Compound, Space group, System, Method, Closest Ti···Ti contact [Å], Minimum Ti–Si nearest-neighbor distance [Å], Closest Si···Si contact [Å]
orthorhombic TiSi2, "Fddd, orthorhombic", "Ti lattice sites left vacant at random, 2.9 per 100 lattice sites, or 9% of the Ti sites", DFT (PBEsol), 3.07, 2.50, 2.44